Simulation summary

bare monoclinic HfO2(-111), surface Hf atom (bonded to 6 O, and to F of the adsorbate; 1.2 Å below the adsorbate-free surface's top heavy atom) beside intact adsorbed SF6, coverage 0.76 per nm²; HSE06 ΔSCF on r2SCAN+rVV10 geometries (remark: its lab check passed, but had no case like this; less sure for a transition metal in a compound); Hf 4f7/2 binding energy shift relative to the substrate peak 0.32 eV